First-principles data

We ran r²SCAN+rVV10 on monoclinic Br4InK2Rb (P2/m) and found that its DOS effective mass md* of the conduction band is 0.68 m_e, its effective density of states for electrons at T = 300 K is 1.4e+19 per cm³, its splitting between the lowest and second-lowest conduction bands is 0.75 eV, its hole effective mass is 4.3 m_e, its hole density-of-states effective mass is 9.7 m_e and its effective density of states in the valence band at 300 K is 7.5e+20 per cm³. When BaTeSe (Cc) is calculated with r²SCAN+rVV10, the first-neighbor distance r(Te–Se) is 2.63 Å and the first-neighbor distance r(Ba–Te) is 3.38 Å. When tetragonal MgPt7Si2 (I4/mmm) is calculated with r2SCAN, the atomic volume is 15.4 Å3/atom. When monoclinic strontium hafnium sulfide (C2/m) is calculated with HSE06, the calculated smallest direct band-gap energy Eg,dir is 2.02 eV, the calculated band gap with SOC is 1.92 eV and the calculated spin-orbit-corrected direct band-gap energy is 2.01 eV. When cubic Br6Fr2Zr (Fm-3m) is calculated with r²SCAN+rVV10, the average QTAIM atomic volume of Fr is 41.3 Å3, the average QTAIM atomic volume of Zr is 12.6 Å3 and the average QTAIM atomic volume of Br is 37.9 Å3. When HfTaTe4 (P2/m) is calculated with r²SCAN+rVV10, the L* (CIELAB colour) is 59, the CIELAB red-green coordinate a* is 9, the b* is -1 and the chroma in the CIE L*a*b* colour space is 9. When tetragonal CIn2Pd2Rh4 (P4/mmm) is calculated with r2SCAN, the average QTAIM atomic volume of Rh is 15.5 Å3, the average QTAIM atomic volume of Pd is 16.6 Å3, the average QTAIM atomic volume of In is 14.7 Å3 and the average QTAIM atomic volume of C is 6.9 Å3. When tetragonal Be2F7K2Li (P-42_1m) is calculated with r2SCAN, the calculated energy band gap is 8.11 eV. We ran r²SCAN+rVV10 on monoclinic Ge2S4Si (P2_1/c) and found that its DOS effective mass md* of the conduction band is 2.2 m_e, its effective density of states for electrons at T = 300 K is 8e+19 per cm³, its splitting between the lowest and second-lowest conduction bands is 0.00 eV, its hole effective mass is 2.0 m_e, its hole density-of-states effective mass is 4.1 m_e and its effective density of states in the valence band at 300 K is 2.1e+20 per cm³. When cubic MgNY3 (Pm-3m) is calculated with r2SCAN, the imaginary part of the interband dielectric function at 0.5 eV is 34, the imaginary part of the interband dielectric function at 0.75 eV is 24, the imaginary part of the interband dielectric function at 1 eV is 15, the imaginary part of the interband dielectric function at 1.25 eV is 14, the imaginary part of the interband dielectric function at 1.5 eV is 13 and the imaginary part of the interband dielectric function at 2 eV is 14. We ran r²SCAN+rVV10 on orthorhombic Hg3I2S2 (Imma) and found that its atomic volume is 31.3 Å3/atom. We ran r²SCAN+rVV10 on monoclinic AsLa6Sb3Se2 (C2/m) and found that its mean Bader effective charge QB of La is 1.60 e, its mean Bader effective charge QB of Sb is -1.64 e, its mean Bader effective charge QB of As is -1.76 e and its mean Bader effective charge QB of Se is -1.44 e.